Calculated properties

We ran PBEsol ΔSCF on r2SCAN+rVV10 geometries on a C atom (in C4H12N, which has no bond to the surface; bonded to 3 H and C; one of 2 alike) of reacted HNEt2 (turned into C4H12N (with H from the slab, with no bond to the surface)) on hydroxylated α-quartz SiO2(0001) (9.7 geminal OH/nm²) (θ = 0.70 nm⁻²) (remark: its lab check passed, but had no case like this; other products may be lower) and found that its core-level C 1s binding energy (from the vacuum level of the adsorbate-free surface, calibrated to one measured line) is 290.97 eV.